| crystal | space group | theory | result |
|---|---|---|---|
| Fe8 Nb3 Ti1 | R3m, rhombohedral | DFT (r2SCAN) | magnetization M 1.36 Bohr magnetons per atom |
| Br1 I1 Pd1 | P2$_{1}$/c, monoclinic | r2SCAN+rVV10 | conduction-band effective mass 0.75 m_0 |